Calculated properties

Within r2SCAN, an Ir₂Ti₃Ge₃(101̄0) slab in P6̄2m (film 12.2 angstroms in thickness) is found to have a mean density of states in a window of roughly ±0.2 eV centred on E_F of 0.809 states/eV per atom.
Within LDA, a thin (0001)-oriented layer of vanadium metal (around 11 Å in thickness) is found to have a mean density of states in a window of roughly ±0.2 eV centred on E_F of 1.551 states/eV per atom.
an Al₃Pt(1 0 0) slab in Pnma (film 13.7 angstroms in thickness) was studied in HSE06, where its mean density of states in a window of roughly ±0.2 eV centred on E_F equals 0.276 states/eV per atom.
Within r2SCAN+SOC, ZrAu in P4/nmm is found to have a mean density of states in a window of roughly ±0.2 eV centred on E_F of 0.512 states/eV per atom and a Fermi velocity averaged over the Fermi surface of 4.957 10⁵ m/s.
Within r2SCAN, a thin (110)-oriented layer of NbTi (approximately 10 Å thick, with Ga on the outermost Nb sites) is found to have a mean density of states in a window of roughly ±0.2 eV centred on E_F of 1.059 states/eV per atom.
Within LDA, a PdMg₃(112̄0) slab in P6₃/mmc (film 11.5 angstroms in thickness) (remark: doubtful) is found to have a mean density of states in a window of roughly ±0.2 eV centred on E_F of 0.524 states/eV per atom.
Within TM, a (110) film of PdCd (about 11 Å thick) is found to have a mean density of states in a window of roughly ±0.2 eV centred on E_F of 0.420 states/eV per atom.
Within r2SCAN, Al₂AgCo in Fm3̄m is found to have a mean density of states in a window of roughly ±0.2 eV centred on E_F of 0.564 states/eV per atom and a Fermi velocity averaged over the Fermi surface of 5.310 10⁵ m/s.
Within r2SCAN, AgMo₃ in Cmmm is found to have a mean density of states in a window of roughly ±0.2 eV centred on E_F of 0.634 states/eV per atom and a Fermi velocity averaged over the Fermi surface of 5.976 10⁵ m/s.
Within PBEsol, a PbZnYb(101̄0) slab in P6₃mc (film 16.3 angstroms in thickness) is found to have a mean density of states in a window of roughly ±0.2 eV centred on E_F of 2.766 states/eV per atom.
Within r2SCAN, an epsilon-SnAg₃(1 0 0) slab in Pmmn (film 7.2 angstroms in thickness) (remark: doubtful) is found to have a mean density of states in a window of roughly ±0.2 eV centred on E_F of 0.288 states/eV per atom.
Within HSE06, a Ga₂Pt₇Ba₃(1 0 0) slab in C2/m (film 9.2 angstroms in thickness) is found to have a mean density of states in a window of roughly ±0.2 eV centred on E_F of 0.321 states/eV per atom.
Within PBEsol+SOC, Ni₅Cr in P4/mmm is found to have a mean density of states in a window of roughly ±0.2 eV centred on E_F of 1.514 states/eV per atom, a max. atomic spin moment m_s of 0.620 μB and a magnitude of the largest atomic orbital magnetic moment of 0.047 μB.
A two-dimensional structure of ReWSe₄ in Pmmn (layer count 2) was studied in r2SCAN+D3(BJ), where its mean density of states in a window of roughly ±0.2 eV centred on E_F equals 0.420 states/eV per atom.
A two-dimensional structure of VZr₃Te₈ in R3̄m (1-layer-thick film) was studied in rVV10, where its mean density of states in a window of roughly ±0.2 eV centred on E_F equals 0.508 states/eV per atom, its spin polarisation near the Fermi level equals 61.51 % and its max. atomic spin moment m_s equals 1.677 μB.
an AgNbHf₂(1 1 0) slab in P4/mmm (film 4.8 angstroms in thickness) was studied in HSE06, where its mean density of states in a window of roughly ±0.2 eV centred on E_F equals 1.049 states/eV per atom.
a NaCl-type cerium(III) nitride(1 1 0) slab (film 8.8 angstroms in thickness) was studied in optPBE-vdW, where its mean density of states in a window of roughly ±0.2 eV centred on E_F equals 2.544 states/eV per atom.
Sr4Ca3Zn2 in C2/m was studied in HSEsol, where its mean density of states in a window of roughly ±0.2 eV centred on E_F equals 0.917 states/eV per atom.
SnCu₃Pt₄ in I4/mmm was studied in BEEF-vdW, where its mean density of states in a window of roughly ±0.2 eV centred on E_F equals 0.334 states/eV per atom.
Within PBEsol, a L12 Pt₃Co(1 1 1) slab (film 8.8 angstroms in thickness) is found to have a mean density of states in a window of roughly ±0.2 eV centred on E_F of 1.506 states/eV per atom, a spin polarisation near the Fermi level of -48.57 % and a max. atomic spin moment m_s of 2.032 μB.
a Zn₃Rh₄Mg(112̄0) slab in R3̄m (film 8.5 angstroms in thickness) was studied in N12 (remark: doubtful), where its mean density of states in a window of roughly ±0.2 eV centred on E_F equals 0.924 states/eV per atom.
Within HSE03, a Co₂La₄Mg₃(1 1 0) slab in P2/m (film 6.6 angstroms in thickness) is found to have a mean density of states in a window of roughly ±0.2 eV centred on E_F of 0.793 states/eV per atom.
Y4PtIn3 in P4/mmm was studied in r2SCAN+SOC, where its mean density of states in a window of roughly ±0.2 eV centred on E_F equals 0.562 states/eV per atom.
Within mTASK, YAuBi2 in P4/nmm is found to have a mean density of states in a window of roughly ±0.2 eV centred on E_F of 0.353 states/eV per atom.
Within r2SCAN, Ga₂CuPtCa in P4/nmm is found to have a mean density of states in a window of roughly ±0.2 eV centred on E_F of 0.376 states/eV per atom.
The (11-20) surface of Cu3Al4 in R-3m (5.6 Å film) was studied in PBEsol, where its mean density of states in a window of roughly ±0.2 eV centred on E_F equals 0.411 states/eV per atom.
a Pd₃Mo₂(1 1 0) slab in I4/mmm (film 3.8 angstroms in thickness) was studied in r2SCAN, where its mean density of states in a window of roughly ±0.2 eV centred on E_F equals 1.120 states/eV per atom.
Within HSE06, a δ-Al₃Pd₂(112̄0) slab (film 6.3 angstroms in thickness) (remark: doubtful: the k-mesh, or the interpolation on it, may be too coarse) is found to have a mean density of states in a window of roughly ±0.2 eV centred on E_F of 0.386 states/eV per atom.
A thin (001)-oriented layer of SnTaTi (approximately 7 Å thick, with Al on the outermost Sn sites) was studied in r2SCAN, where its mean density of states in a window of roughly ±0.2 eV centred on E_F equals 1.367 states/eV per atom.
Within HISS, the (110) surface of Ca3ZrPd4 in P4/mmm (12.0 Å film) (remark: doubtful) is found to have a mean density of states in a window of roughly ±0.2 eV centred on E_F of 0.432 states/eV per atom.
Ru2RhNi2Al5 in P4mm was studied in TM, where its mean density of states in a window of roughly ±0.2 eV centred on E_F equals 0.458 states/eV per atom.
an Al₂Pt₃(0001) slab in P6₃/mmc (film 13.0 angstroms in thickness) was studied in SOGGA, where its mean density of states in a window of roughly ±0.2 eV centred on E_F equals 0.352 states/eV per atom.